Computed values

We ran DFT (r2SCAN) on aluminum substituted for silicon at the Σ11 (113)[1-10] symmetrical tilt grain boundary in fluorite-structured NiSi2 (solute on the roomiest Si site, 0.72 nm² of boundary per solute atom) (remark: not checked against measurements) and found that its impurity segregation energy with respect to a substitutional lattice site in bulk NiSi2 (negative if bound) is 0.66 eV.